DFT results

lone molybdenum atom on a free-standing one-layer GaSe membrane with one missing Se atom in the top face
functional: rev-vdW-DF2 on r2SCAN+rVV10 geometries
remark: the same calculation in r2SCAN+rVV10 missed its lab check
binding energy at the most stable site, relative to the free atom (positive = bound): 5.43 eV
energy relative to an adatom on the pristine sheet at its deepest site: -4.56 eV

one Na atom on free-standing graphene with a divacancy
functional: HSE06+rVV10 on r2SCAN+rVV10 geometries
remark: the same calculation in r2SCAN+rVV10 missed its lab check
binding energy at the most stable site, relative to the free atom (positive = bound): 1.95 eV
ETS (through-sheet penetration, free atom = 0): 2.30 eV
energy relative to an adatom on the pristine sheet at its deepest site: -1.15 eV
energy relative to an adatom on the pristine sheet at the transition state for passing through: 3.10 eV